When a gadolinium-for-scandium substitution in ScAl₇N₈ (space group Cm) (alloy with ordered site occupancies) is calculated with DFT-HSE06, the most positive stable charge state is 1 e and the lowest thermodynamically stable charge state is 0.00 e.
We ran r²SCAN with HSE06 band edges on an aluminum-for-yttrium substitution in cubic yttrium sesquioxide (space group Ia-3) (Wyckoff 8a site, 6-fold coordinated by O, mean neighbour distance 2.28 Å) (remark: a further charge may be stable) and found that its most positive stable charge state is 1 e.
When a ruthenium interstitial defect in Al₈SbAs₇ (space group F-43m) (alloy with ordered site occupancies) is calculated with DD-RSH-CAM (remark: a lower state may be missing; a charge may not be stable; this method missed its lab check), the most positive stable charge state is 2 e.
We ran r²SCAN+rVV10 with HSE06 band edges on Ir on Al's site in AlSb (space group F-43m) (remark: a charge may not be stable) and found that its most positive stable charge state is 2 e.
When an antimony-for-selenium substitution in MgZn₃Se₄ (space group P-43m) (alloy with ordered site occupancies) is calculated with DD-RSH-CAM (remark: a further charge may be stable; this method missed its lab check), the most positive stable charge state is 4 e and the lowest thermodynamically stable charge state is -1 e.
When a calcium-for-strontium substitution in cubic perovskite strontium titanium trioxide is calculated with DD-RSH-CAM (remark: the carriers may be the host's own; a charge may not be stable), the most positive stable charge state is 2 e.
We ran DFT-HSE06 on a potassium-for-gallium substitution in GaAlSb₂ (space group P-4m2) (alloy with ordered site occupancies) (remark: a further charge may be stable) and found that its most positive stable charge state is 0.00 e and its lowest thermodynamically stable charge state is -2 e.
When a potassium-for-titanium substitution in tetragonal perovskite barium metatitanate is calculated with DD-RSH-CAM (remark: the perfect host is probably unstable at 0 K), the most positive stable charge state is 1 e and the lowest thermodynamically stable charge state is -3 e.
When a rhodium-for-yttrium substitution in YAG (yttrium aluminium garnet) (space group Ia-3d) is calculated with DD-RSH-CAM (remark: a further charge may be stable), the most positive stable charge state is 2 e.
We ran DD-RSH-CAM on a silver interstitial defect in Ta₃N₅ (tritantalum pentanitride) (space group Cmcm) (remark: a lower state may be missing; a charge may not be stable; a further charge may be stable; this method missed its lab check) and found that its most positive stable charge state is 3 e.
We ran DFT-HSE06 on a palladium-for-cadmium substitution in wurtzite cadmium(II) selenide (space group P6₃mc) and found that its most positive stable charge state is 1 e and its lowest thermodynamically stable charge state is -1 e.
We ran DD-RSH-CAM on W on Be's site in wurtzite BeO (space group P63mc) (remark: a further charge may be stable) and found that its most positive stable charge state is 4 e and its lowest thermodynamically stable charge state is -4 e.